DFT results

compound; symmetry; method; remark; total magnetic moment per atom [μB/atom]
Tc3FeGa4; P4/mmm; r2SCAN; the magnetic order is undecided; 0.72
wurtzite lithium chloride; -; r2SCAN+rVV10; -; 0.00